Crystal  Symmetry  Case  Theory  Remark  Result
BaY2MgO5  #71  n-type conduction  r2SCAN + spin-orbit coupling  -  600 K Seebeck coefficient when doped to 1e+18 carriers per cubic centimeter -554 μV/K; 600 K Seebeck coefficient when doped to 1e+19 carriers per cubic centimeter -357 μV/K; 600 K Seebeck coefficient when doped to 1e+20 carriers per cubic centimeter -173 μV/K; 600 K Seebeck coefficient when doped to 1e+21 carriers per cubic centimeter -58 μV/K
CuSbTe2  #62  temperature: 300 K  r2SCAN+rVV10  -  frequency at 50% cumulative lattice thermal conductivity 27 cm⁻¹; frequency at 90% cumulative lattice thermal conductivity 61 cm⁻¹
Cs2Sr2BiSb  #99  -  r2SCAN+rVV10  without LO-TO splitting  maximum zone-center phonon frequency (no LO-TO splitting) 137 cm⁻¹
In2SiS3  #2  -  HSE06 + spin-orbit coupling  -  conductivity-to-relaxation-time ratio (undoped, most conductive direction, 600 K) 0.00070 ×10¹⁸ per Ω m s; conductivity-to-relaxation-time ratio (undoped, most conductive direction, 900 K) 0.032 ×10¹⁸ per Ω m s; relaxation-time-normalized conductivity at 600 K (undoped, second-highest principal value) 0.00041 ×10¹⁸ per Ω m s; relaxation-time-normalized conductivity at 900 K (undoped, second-highest principal value) 0.018 ×10¹⁸ per Ω m s; undoped σ/τ along the least conducting axis at 600 K 8.1e-05 ×10¹⁸ per Ω m s; undoped σ/τ along the least conducting axis at 900 K 0.0041 ×10¹⁸ per Ω m s